Simulation summary

crystal  case  functional  remark  coverage-induced change in adsorption energy from the clean surface (positive if weaker) [eV]
Al(CH3)3 adsorbed on Ru(0001) precovered with 5.9 Cl per nm²  1.02 nm² cell  rev-vdW-DF2  this method missed its lab check on clean surfaces; an adsorbed state may be short-lived  0.64
CH3 on Ir(211) precovered with C5HF6O2 (hfac) at 1.6 per nm²  1.82 nm² cell, hfac: hexafluoroacetylacetonate  RPBE//rev-vdW-DF2  the same calculation in rev-vdW-DF2 missed its lab check on clean surfaces; the clean surface's cell may differ in width  0.01
chd adsorbed on Rh(111) precovered with 2.5 Me-amd per nm²  1.57 nm² cell, Me-amd: N,N'-dimethylacetamidinate, chd: 1,3-cyclohexadiene  optB88-vdW//rev-vdW-DF2  the same calculation in rev-vdW-DF2 missed its lab check on clean surfaces; the clean surface's cell may differ in width  0.64
atomic I adsorbed on Ni/Si-terminated NiSi(111) precovered with 1.9 Me-amd per nm²  1.54 nm² cell, Me-amd: N,N'-dimethylacetamidinate  optB88-vdW//rev-vdW-DF2  the same calculation in rev-vdW-DF2 missed its lab check on clean surfaces; the layer rearranges into a higher form than its reference, and a lower one may exist; the search may have missed a lower arrangement of the layer; the clean surface's cell may differ in width  -0.04